At the DFT (PBE) level, Ta3VRu2 [Cmmm] shows a ρ of 13.93 g/cm³, a formation energy with respect to competing phases of -50 meV/atom, an atomization energy per atom of 7.55 eV atom⁻¹ and a density of states at the Fermi energy of 0.43 per eV per atom.
At the r2SCAN meta-GGA level, tetragonal Lu6Be5F28 [I-4m2, no. 119] shows a ρ of 4.85 g/cm³, a formation energy with respect to competing phases of 63 meV/atom and an atomization energy per atom of 5.77 eV atom⁻¹.
At the DFT (PBEsol) level, rhombohedral NiBi2Se [R-3m, no. 166] shows a ρ of 9.76 g/cm³ and a density of states at the Fermi energy of 0.39 per eV per atom.
According to r2SCAN meta-GGA, alpha-LiNH2 [I-4, no. 82] has a ρ of 1.22 g/cm³, a formation energy with respect to competing phases of -80 meV/atom and an atomization energy per atom of 3.32 eV atom⁻¹. Experimentally, it has a density of 1.178 g/cm³ (tetragonal).